one adsorbed W atom on a (111)-oriented Al substrate compressed by 3% along both in-plane directions
functional: r²SCAN+rVV10
remark: not checked against measurements; a lower site may have been missed; the adatom is metastable, as it's lower once it enters or rearranges the surface
ΔE_hop, easy direction: 0.547 eV

a single Pt adatom on Cu(100) under 1.5% of biaxial compression
functional: DFT (PBEsol)
remark: not checked against measurements
ΔE_hop, easy direction: 0.967 eV
Ea (exchange mechanism, adatom with surface atom): 0.972 eV